Crystal, Case, Theory, Distance from H to Ge (the nearest Ge) [Å], Stretching force constant between H and Ge (the nearest Ge) [eV/Å²], Distance from H to Ge (the 2nd to 4th nearest Ge) [Å], Stretching force constant between H and Ge (the 2nd to 4th nearest Ge) [eV/Å²], Distance from H to Ge (the 5th to 7th nearest Ge) [Å], Stretching force constant between H and Ge (the 5th to 7th nearest Ge) [eV/Å²]
Ge-I, "interstitial H, charge -1", DFT (r2SCAN), 1.67, 5.4, 2.57, -0.3, 2.80, 0.9